DFT results

At the PBE0 level, Li2SrCaAs2 [P-3m1] shows a theoretical minimum direct band gap of 2.700 eV.

According to GGA-PBEsol, rhombohedral TiSiC₂ [R3m] has a theoretical minimum direct band gap of 1.355 eV.